DFT results

Within r²SCAN+rVV10, amorphous Ti51Pb40Nb9 oxide (remark: a learned potential made the glass) is found to have a mean Born effective charge of niobium of 5.67 e, a mean Born effective charge of oxygen of -2.63 e, a mean Born effective charge of lead of 3.29 e and a mean Born effective charge of titanium of 4.84 e.